According to r2SCAN, a carbon–carbon defect pair (CAl–CO) in sapphire (alumina) (charge -1, C1 symmetry, local vibrational mode: the 2nd highest of 3) (remark: its lab check passed, but had no case like this) has a ¹²C→¹³C isotope shift of the harmonic frequency with both defect C atoms substituted of -23.8 cm^-1. According to r2SCAN, a vacancy–hydrogen defect pair (Vac_Zr–H_i) in HfZrO4 (HZO) (Pc) (polar orthorhombic phase, Hf and Zr in alternate (001) planes, charge -1, C1 symmetry, local vibrational mode: the 3rd highest of 3, mainly a stretch of O-O) (remark: its lab check passed, but had no case like this) has a ν_harm(¹⁸O) − ν_harm(¹⁶O) for isotopic substitution of the defect O of -25.4 cm^-1 and a change in harmonic vibrational wavenumber when one ¹⁶O located 1.48 Å from the defect's oxygen is replaced by ¹⁸O of -22.4 cm^-1. According to r2SCAN, a nitrogen–copper defect pair (N_O–Cu_i) in α-quartz silica (charge +2, C1 symmetry, local vibrational mode: the only one, in a phonon gap) (remark: its lab check passed, but had no case like this) has a Δω_harm (¹⁴N → ¹⁵N at the defect N) of -20.4 cm^-1. According to r2SCAN, a boron–hydrogen defect pair (B_Si–H_i) in Si (silicon) (charge 0, C3v symmetry, local vibrational mode: the highest of 3, an asymmetric B-H-Si stretch) (remark: rough, as the stretch pulls hard on its neighbours) has a deuterium isotopic shift Δν in the harmonic approximation (D substituted for the defect H) of -571.3 cm^-1 and a harmonic frequency ratio r = ω(H)/ω(D) for deuterium substitution of the defect's hydrogen of 1.401. At the r2SCAN level, C on Si's site next to Si on C's site in 4H-SiC (P63mc) (4H polytype, charge 0, Cs symmetry, local vibrational mode: the 4th highest of 4, mainly a stretch of C-C, in a phonon gap) (remark: its lab check passed, but had no case like this) shows a harmonic isotopic shift Δν relative to ¹²C on ¹³C labeling of the defect's C atom of -2.8 cm^-1 and a ¹²C→¹³C isotope shift of the harmonic frequency for one C atom 1.67 Å from the defect's C of -16.4 cm^-1. According to r2SCAN, P on Si's site next to Ti on Si's site in beta-Si3N4 (P63/m) (charge 0, C1 symmetry, local vibrational mode: the only one, mainly a stretch of N-P) (remark: may lie within the host's longitudinal optical band) has a harmonic ¹⁴N → ¹⁵N isotope shift for an N atom 1.58 Å from the defect P atom of -25.2 cm^-1. According to r2SCAN, a carbon–sulfur defect pair (CO–SO) in monoclinic hafnium oxide (charge +4, at a 3-fold site of O, C1 symmetry, local vibrational mode: the 2nd highest of 3, mainly a stretch of O-C) (remark: its lab check passed, but had no case like this) has a harmonic isotopic shift Δν relative to ¹²C on ¹³C labeling of the defect's C atom of -30.1 cm^-1 and a ¹⁶O → ¹⁸O isotope shift of the harmonic frequency for an O atom 1.34 Å from the defect C atom of -16.9 cm^-1. At the r2SCAN level, Zn on Ga's site next to interstitial H in wurtzite GaN (P63mc) (charge 0, C3v symmetry, local vibrational mode: the 3rd highest of 3, mostly of atoms other than the defect's H, in a phonon gap) (remark: its lab check passed, but had no case like this) shows a deuterium isotopic shift Δν in the harmonic approximation (D substituted for the defect H) of -10.6 cm^-1, a harmonic frequency ratio r = ω(H)/ω(D) for deuterium substitution of the defect's hydrogen of 1.021 and a harmonic ¹⁴N → ¹⁵N isotope shift for an N atom 1.01 Å from the defect H atom of -12.3 cm^-1.